| Crystal | Space group | System | Theory | Remark | Result |
|---|---|---|---|---|---|
| NbN | P-6m2 | Cd migration by the vacancy mechanism, on Nb's site, paired with a vacancy of Nb, rich limits set by the pure elements or spontaneous vacancies, ignoring other compounds | optB86b-vdW on r2SCAN geometries | the same calculation in r2SCAN missed its lab check; diffusion in real samples may be far faster | activation energy of diffusion with equilibrium vacancies (Nb-rich) 6.18 eV; activation energy of diffusion with equilibrium vacancies (N-rich) 3.51 eV |
| Ti2AlC | P63/mmc | Zn migration by the vacancy mechanism, on Al's site, paired with a vacancy of Al | optB86b-vdW on r2SCAN geometries | the same calculation in r2SCAN missed its lab check; diffusion in real samples may be far faster | activation energy of diffusion with equilibrium vacancies (against bulk Al) 3.75 eV |
| hafnium(IV) carbide (HfC) | Fm-3m | vacancy-mediated migration of platinum, substitutional on the Hf site, paired with a Hf vacancy, chemical potentials limited by the elemental phases or spontaneous vacancy formation, competing compounds neglected | r2SCAN meta-GGA | this method missed its lab check; an upper bound; diffusion in real samples may be far faster | activation energy of diffusion with equilibrium vacancies (Hf-rich) 12.21 eV; activation energy of diffusion with equilibrium vacancies (C-rich) 10.77 eV |
| gold (Au) | Fm-3m | vacancy-mediated migration of chromium, occupying the Au lattice site, associated with a missing Au atom | optB86b-vdW on r2SCAN geometries | the same calculation in r2SCAN missed its lab check on differences between solutes | activation energy of diffusion with equilibrium vacancies 1.52 eV; activation energy of diffusion at a fixed vacancy concentration 0.90 eV |
| OsAl | Pm-3m | vacancy-mediated migration of tungsten, W_Os + V_Os start, lowest-energy pair with W on the Al site, rich limits from the elemental phases or spontaneous vacancy formation, competing phases ignored | r2SCAN meta-GGA | this method missed its lab check; may not be converged with the cell's size; an upper bound; diffusion in real samples may be far faster | activation energy of diffusion with equilibrium vacancies (Os-rich) 3.95 eV; activation energy of diffusion with equilibrium vacancies (Al-rich) 3.06 eV |
| IrO2 | P42/mnm | V migration by the vacancy mechanism, on Ir's site, paired with a vacancy of Ir, rich limits set by the pure elements or spontaneous vacancies, ignoring other compounds | PBEsol on r2SCAN geometries | the same calculation in r2SCAN missed its lab check; diffusion in real samples may be far faster | activation energy of diffusion with equilibrium vacancies (Ir-rich) 6.92 eV; activation energy of diffusion with equilibrium vacancies (O-rich) 4.27 eV |
| rhodium monosilicide (RhSi) | Pnma | vacancy-mediated migration of indium, at a Si lattice site with a paired Si vacancy, cell axes ordered b < a < c, rich limits bounded by the pure elements or by spontaneously forming vacancies, no competing compounds included | r2SCAN meta-GGA | this method missed its lab check; diffusion in real samples may be far faster | activation energy of diffusion with equilibrium vacancies (Rh-rich) 2.28 eV; activation energy of diffusion with equilibrium vacancies (Si-rich) 3.97 eV |
| ScAl | Pm-3m | vacancy-mediated migration of platinum, substitutional on the Sc site, paired with a Sc vacancy, chemical potentials limited by the elemental phases or spontaneous vacancy formation, competing compounds neglected | PBEsol on r2SCAN geometries | the same calculation in r2SCAN missed its lab check; the whole cell distorts, so it may depend on the cell's size; may not be converged with the cell's size; an upper bound; diffusion in real samples may be far faster | activation energy of diffusion with equilibrium vacancies (Sc-rich) 2.28 eV; activation energy of diffusion with equilibrium vacancies (Al-rich) 1.35 eV |
| molybdenum (Mo) | Im-3m | vacancy-mediated migration of scandium, occupying the Mo lattice site, associated with a missing Mo atom | PBEsol on r2SCAN geometries | the same calculation in r2SCAN missed its lab check on differences between solutes | activation energy of diffusion with equilibrium vacancies 4.22 eV; activation energy of diffusion at a fixed vacancy concentration 1.24 eV |
| nickel monoaluminide (NiAl) | Pm-3m | vacancy-mediated migration of hafnium, Hf_Ni + V_Ni start, lowest-energy pair with Hf on the Al site, rich limits from the elemental phases or spontaneous vacancy formation, competing phases ignored | PBEsol on r2SCAN geometries | the same calculation in r2SCAN missed its lab check; an upper bound; diffusion in real samples may be far faster | activation energy of diffusion with equilibrium vacancies (Ni-rich) 3.38 eV; activation energy of diffusion with equilibrium vacancies (Al-rich) 2.26 eV |
| Ni2Al3 | P-3m1 | Mo migration by the vacancy mechanism, on Al's site, paired with a vacancy of Al, rich limits set by the pure elements or spontaneous vacancies, ignoring other compounds | RPBE on r2SCAN geometries | the same calculation in r2SCAN missed its lab check; diffusion in real samples may be far faster | activation energy of diffusion with equilibrium vacancies (Ni-rich) 2.59 eV; activation energy of diffusion with equilibrium vacancies (Al-rich) 3.58 eV |
| Ti | P63/mmc | Ca migration by the vacancy mechanism, on Ti's site, paired with a vacancy of Ti | PBEsol on r2SCAN geometries | the same calculation in r2SCAN missed its lab check on differences between solutes; a structure wasn't relaxed in its final electronic state | activation energy of diffusion with equilibrium vacancies 2.44 eV; activation energy of diffusion at a fixed vacancy concentration 0.22 eV |
| titanium diboride (TiB2) | P6/mmm | vacancy-mediated migration of germanium, substitutional on the Ti site, paired with a Ti vacancy, chemical potentials limited by the elemental phases or spontaneous vacancy formation, competing compounds neglected | PBEsol on r2SCAN geometries | the same calculation in r2SCAN missed its lab check; may not be converged with the cell's size; diffusion in real samples may be far faster | activation energy of diffusion with equilibrium vacancies (Ti-rich) 9.90 eV; activation energy of diffusion with equilibrium vacancies (B-rich) 6.51 eV |
| ditantalum carbide (Ta2C) | P-3m1 | vacancy-mediated migration of iridium, substitutional on the Ta site, paired with a Ta vacancy, chemical potentials limited by the elemental phases or spontaneous vacancy formation, competing compounds neglected | r2SCAN meta-GGA | this method missed its lab check; diffusion in real samples may be far faster | activation energy of diffusion with equilibrium vacancies (Ta-rich) 7.65 eV; activation energy of diffusion with equilibrium vacancies (C-rich) 6.56 eV |
| Nb4N3 | I4/mmm | vacancy-mediated migration of calcium, substitutional on the Nb site, paired with a Nb vacancy, chemical potentials limited by the elemental phases or spontaneous vacancy formation, competing compounds neglected | RPBE on r2SCAN geometries | the same calculation in r2SCAN missed its lab check; diffusion in real samples may be far faster | activation energy of diffusion with equilibrium vacancies (Nb-rich) 4.61 eV; activation energy of diffusion with equilibrium vacancies (N-rich) 3.24 eV |
| trimolybdenum silicide (Mo3Si) | Pm-3n | vacancy-mediated migration of copper, substitutional on the Mo site, paired with a Mo vacancy, chemical potentials limited by the elemental phases or spontaneous vacancy formation, competing compounds neglected | r2SCAN meta-GGA | this method missed its lab check; an upper bound; diffusion in real samples may be far faster | activation energy of diffusion with equilibrium vacancies (Mo-rich) 3.96 eV; activation energy of diffusion with equilibrium vacancies (Si-rich) 3.52 eV |
| TiAlN2 | I4_1/amd | vacancy-mediated migration of antimony, alloy with ordered site occupancy, diffusing atom at a N lattice site, forming a pair with a missing N atom | PBEsol on r2SCAN geometries | the same calculation in r2SCAN missed its lab check; diffusion in real samples may be far faster | activation energy of diffusion with equilibrium vacancies (against N2) 6.38 eV |
| zirconium boride (ZrB2) | P6/mmm | vacancy-mediated migration of titanium, substitutional on the Zr site, paired with a Zr vacancy, chemical potentials limited by the elemental phases or spontaneous vacancy formation, competing compounds neglected | PBEsol on r2SCAN geometries | the same calculation in r2SCAN missed its lab check; may not be converged with the cell's size; diffusion in real samples may be far faster | activation energy of diffusion with equilibrium vacancies (Zr-rich) 11.63 eV; activation energy of diffusion with equilibrium vacancies (B-rich) 8.39 eV |
| Ti2CN | I4_1/amd | vacancy-mediated migration of zinc, alloy with ordered site occupancy, diffusing atom at a Ti lattice site, forming a pair with a missing Ti atom | RPBE on r2SCAN geometries | the same calculation in r2SCAN missed its lab check; diffusion in real samples may be far faster | activation energy of diffusion with equilibrium vacancies (against bulk Ti) 8.86 eV |
| RuTi | Pm-3m | Fe migration by the vacancy mechanism, on Ru's site, paired with a vacancy of Ru, rich limits set by the pure elements or spontaneous vacancies, ignoring other compounds | r2SCAN meta-GGA | this method missed its lab check; an upper bound; diffusion in real samples may be far faster | activation energy of diffusion with equilibrium vacancies (Ru-rich) 7.10 eV; activation energy of diffusion with equilibrium vacancies (Ti-rich) 5.41 eV |
| molybdenum monophosphide (MoP) | P-6m2 | vacancy-mediated migration of tin, substitutional on the P site, paired with a P vacancy, chemical potentials limited by the elemental phases or spontaneous vacancy formation, competing compounds neglected | RPBE on r2SCAN geometries | the same calculation in r2SCAN missed its lab check; diffusion in real samples may be far faster | activation energy of diffusion with equilibrium vacancies (Mo-rich) 3.52 eV; activation energy of diffusion with equilibrium vacancies (P-rich) 4.78 eV |
| tantalum(III) nitride (TaN) | P-62m | vacancy-mediated migration of platinum, substitutional on the Ta site, paired with a Ta vacancy, chemical potentials limited by the elemental phases or spontaneous vacancy formation, competing compounds neglected | r2SCAN meta-GGA | this method missed its lab check; may not be converged with the cell's size; diffusion in real samples may be far faster | activation energy of diffusion with equilibrium vacancies (Ta-rich) 6.23 eV; activation energy of diffusion with equilibrium vacancies (N-rich) 3.53 eV |
| titanium monosilicide (TiSi) | Pnma | vacancy-mediated migration of antimony, on the Si site, paired with a V_Si, axes b < c < a, rich limits from the pure elements or spontaneous vacancy formation, competing phases ignored | PBEsol on r2SCAN geometries | the same calculation in r2SCAN missed its lab check; diffusion in real samples may be far faster | activation energy of diffusion with equilibrium vacancies (Ti-rich) 4.24 eV; activation energy of diffusion with equilibrium vacancies (Si-rich) 5.95 eV |
| tungsten silicide (WSi2) | I4/mmm | vacancy-mediated migration of beryllium, substitutional on the Si site, paired with a Si vacancy, chemical potentials limited by the elemental phases or spontaneous vacancy formation, competing compounds neglected | r2SCAN meta-GGA | this method missed its lab check; may not be converged with the cell's size; diffusion in real samples may be far faster | activation energy of diffusion with equilibrium vacancies (W-rich) 2.70 eV; activation energy of diffusion with equilibrium vacancies (Si-rich) 3.16 eV |
| nickel monosilicide (NiSi) | Pnma | vacancy-mediated migration of hafnium, at a Ni lattice site with a paired Ni vacancy, cell axes ordered b < a < c, rich limits bounded by the pure elements or by spontaneously forming vacancies, no competing compounds included | optB86b-vdW on r2SCAN geometries | the same calculation in r2SCAN missed its lab check; an upper bound; diffusion in real samples may be far faster | activation energy of diffusion with equilibrium vacancies (Ni-rich) 3.33 eV; activation energy of diffusion with equilibrium vacancies (Si-rich) 2.35 eV |
| rhodium aluminide (RhAl) | Pm-3m | vacancy-mediated migration of indium, substitutional on the Al site, paired with an Al vacancy, chemical potentials limited by the elemental phases or spontaneous vacancy formation, competing compounds neglected | r2SCAN meta-GGA | this method missed its lab check; diffusion in real samples may be far faster | activation energy of diffusion with equilibrium vacancies (Rh-rich) 2.08 eV; activation energy of diffusion with equilibrium vacancies (Al-rich) 3.87 eV |
| TiTaN2 | I4_1/amd | vacancy-mediated migration of iron, alloy with ordered site occupancy, diffusing atom at a N lattice site, forming a pair with a missing N atom | optB86b-vdW on r2SCAN geometries | the same calculation in r2SCAN missed its lab check; diffusion in real samples may be far faster | activation energy of diffusion with equilibrium vacancies (against N2) 4.31 eV |
| tantalum disilicide (TaSi2) | P6_222 | vacancy-mediated migration of cadmium, substitutional on the Si site, paired with a Si vacancy, chemical potentials limited by the elemental phases or spontaneous vacancy formation, competing compounds neglected | optB86b-vdW on r2SCAN geometries | the same calculation in r2SCAN missed its lab check; diffusion in real samples may be far faster | activation energy of diffusion with equilibrium vacancies (Ta-rich) 2.09 eV; activation energy of diffusion with equilibrium vacancies (Si-rich) 2.77 eV |
| rhenium (Re) | P6_3/mmc | vacancy-mediated migration of chromium, occupying the Re lattice site, associated with a missing Re atom | optB86b-vdW on r2SCAN geometries | the same calculation in r2SCAN missed its lab check on differences between solutes | activation energy of diffusion with equilibrium vacancies 4.72 eV; activation energy of diffusion at a fixed vacancy concentration 1.39 eV |
| CoSi2 | Fm-3m | Ir migration by the vacancy mechanism, on Co's site, paired with a vacancy of Co, rich limits set by the pure elements or spontaneous vacancies, ignoring other compounds | RPBE on r2SCAN geometries | the same calculation in r2SCAN missed its lab check; an upper bound; diffusion in real samples may be far faster | activation energy of diffusion with equilibrium vacancies (Co-rich) 4.24 eV; activation energy of diffusion with equilibrium vacancies (Si-rich) 3.00 eV |
| aluminium (Al) | Fm-3m | vacancy-mediated migration of nickel, occupying the Al lattice site, associated with a missing Al atom | r2SCAN meta-GGA | this method missed its lab check on differences between solutes | activation energy of diffusion with equilibrium vacancies 1.75 eV; activation energy of diffusion at a fixed vacancy concentration 1.02 eV |
| Ta2N | P-31m | Sc migration by the vacancy mechanism, on Ta's site, paired with a vacancy of Ta, rich limits set by the pure elements or spontaneous vacancies, ignoring other compounds | r2SCAN meta-GGA | this method missed its lab check; diffusion in real samples may be far faster | activation energy of diffusion with equilibrium vacancies (Ta-rich) 6.30 eV; activation energy of diffusion with equilibrium vacancies (N-rich) 4.76 eV |